I overlayer of adatoms on Al-terminated Al3Ta(110) (periodic surface cell of 1.4 square nanometres) was studied in optB88-vdW//rev-vdW-DF2 (remark: not checked against measurements), where its adlayer formation energy per adsorbate at 0.7/nm², with gas-phase I2 as the reference state equals -1.81 eV, its adlayer formation energy per adsorbate at 1.4/nm², with gas-phase I2 as the reference state equals -1.78 eV, its adlayer formation energy per adsorbate at 2.9/nm², with gas-phase I2 as the reference state equals -1.74 eV, its adlayer formation energy per adsorbate at 4.3/nm², with gas-phase I2 as the reference state equals -1.70 eV, its adlayer formation energy per adsorbate at 5.0/nm², with gas-phase I2 as the reference state equals -1.59 eV and its adlayer formation energy per adsorbate at 5.7/nm², with gas-phase I2 as the reference state equals -1.51 eV.
Within rev-vdW-DF2, an adlayer of atomic O on Al/Ir-terminated IrAl(110) (1.02 nm² cell) (remark: not checked against measurements; the surface itself rearranges) is found to have an adlayer formation energy per adsorbate at 8.8/nm², with gas-phase O2 as the reference state of -2.93 eV, an adlayer formation energy per adsorbate at 9.8/nm², with gas-phase O2 as the reference state of -2.87 eV, an adlayer formation energy per adsorbate at 11.7/nm², with gas-phase O2 as the reference state of -2.76 eV, an adlayer formation energy per adsorbate at 13.7/nm², with gas-phase O2 as the reference state of -2.65 eV and an adlayer formation energy per adsorbate at 15.6/nm², with gas-phase O2 as the reference state of -2.55 eV.
Within optB88-vdW//rev-vdW-DF2, an adlayer of MoCp on Mo(110) (periodic surface cell of 1.75 square nanometres) (remark: not checked against measurements) is found to have an average formation energy per adsorbate at a coverage of 0.6 nm⁻², relative to bulk Mo and gas-phase CH4 and H2 of 4.89 eV, an average formation energy per adsorbate at a coverage of 1.7 nm⁻², relative to bulk Mo and gas-phase CH4 and H2 of 4.32 eV, an average formation energy per adsorbate at a coverage of 2.9 nm⁻², relative to bulk Mo and gas-phase CH4 and H2 of 4.50 eV, an average formation energy per adsorbate at a coverage of 3.4 nm⁻², relative to bulk Mo and gas-phase CH4 and H2 of 4.54 eV and an average formation energy per adsorbate at a coverage of 4.0 nm⁻², relative to bulk Mo and gas-phase CH4 and H2 of 4.61 eV.
Within r²SCAN+rVV10//rev-vdW-DF2, N-terminated ε-TaN(10-11) covered with atomic bromine (periodic surface cell of 1.12 square nanometres) (remark: not checked against measurements; the surface itself rearranges) is found to have an adlayer formation energy per adsorbate at 8.9/nm², with gas-phase Br2 as the reference state of -2.14 eV and an adlayer formation energy per adsorbate at 10.7/nm², with gas-phase Br2 as the reference state of -1.73 eV.
H adatom layer on CoSi2(110) terminated by both Co and Si atoms (periodic surface cell of 1.21 square nanometres) was studied in r²SCAN+rVV10//rev-vdW-DF2 (remark: not checked against measurements; the surface itself rearranges; at best metastable in rev-vdW-DF2), where its adlayer formation energy per adsorbate at 23.9/nm², with gas-phase H2 as the reference state equals -0.10 eV.
Within r²SCAN+rVV10//rev-vdW-DF2, an atomic chlorine overlayer on the Si/Ti-terminated (131) surface of C54-phase TiSi2 (a < b < c setting) (periodic surface cell of 1.11 square nanometres) (remark: not checked against measurements; the surface itself rearranges) is found to have an adlayer formation energy per adsorbate at 6.3/nm², with gas-phase Cl2 as the reference state of -2.52 eV, an adlayer formation energy per adsorbate at 7.2/nm², with gas-phase Cl2 as the reference state of -2.41 eV and an adlayer formation energy per adsorbate at 10.9/nm², with gas-phase Cl2 as the reference state of -1.97 eV.
(CH3)3CN overlayer on tetragonal MoSi2(112) with Si termination (periodic surface cell of 1.65 square nanometres) was studied in optB88-vdW//rev-vdW-DF2 (remark: not checked against measurements), where its Ē_f per adsorbate (θ = 0.6 nm⁻², zero of energy: CH4(g), NH3(g), H2(g)) equals 1.60 eV, its Ē_f per adsorbate (θ = 1.2 nm⁻², zero of energy: CH4(g), NH3(g), H2(g)) equals 1.59 eV, its Ē_f per adsorbate (θ = 1.8 nm⁻², zero of energy: CH4(g), NH3(g), H2(g)) equals 1.65 eV, its Ē_f per adsorbate (θ = 2.4 nm⁻², zero of energy: CH4(g), NH3(g), H2(g)) equals 1.66 eV, its Ē_f per adsorbate (θ = 3.0 nm⁻², zero of energy: CH4(g), NH3(g), H2(g)) equals 1.91 eV and its Ē_f per adsorbate (θ = 3.6 nm⁻², zero of energy: CH4(g), NH3(g), H2(g)) equals 2.14 eV.
SiH/NiSi(111), Ni/Si-terminated surface (periodic surface cell of 1.16 square nanometres) was studied in rev-vdW-DF2 (remark: not checked against measurements; the surface itself rearranges), where its average formation energy per adsorbate at a coverage of 11.2 nm⁻², relative to gas-phase SiH4 and H2 equals -0.39 eV.
Within optB88-vdW//rev-vdW-DF2, H overlayer of adatoms on Si-terminated Mo3Si(110) (periodic surface cell of 1.35 square nanometres) (remark: not checked against measurements; at best metastable in rev-vdW-DF2) is found to have an adlayer formation energy per adsorbate at 20.7/nm², with gas-phase H2 as the reference state of -0.08 eV.
an adlayer of C2H5 on Ru(10-11) (0.93 nm² cell) was studied in r²SCAN+rVV10//rev-vdW-DF2 (remark: at best metastable in rev-vdW-DF2; a forced packing, past saturation), where its average formation energy per adsorbate at a coverage of 10.8 nm⁻², relative to gas-phase CH4 and H2 equals 2.10 eV.
Within r²SCAN+rVV10//rev-vdW-DF2, Si-adsorbed δ-Ni2Si(100) (Ni termination, axis order b < a < c) (periodic surface cell of 1.05 square nanometres) (remark: not checked against measurements; the surface itself rearranges) is found to have an average formation energy per adsorbate at a coverage of 19.1 nm⁻², relative to gas-phase SiH4 and H2 of -0.24 eV.
an adlayer of Br* on ScSi(010) (Sc/Si termination, c < a < b) (periodic surface cell of 1.16 square nanometres) was studied in RPBE//rev-vdW-DF2 (remark: not checked against measurements; the surface itself rearranges; at best metastable in rev-vdW-DF2; the program warned about an electronic state), where its adlayer formation energy per adsorbate at 10.3/nm², with gas-phase Br2 as the reference state equals -1.39 eV.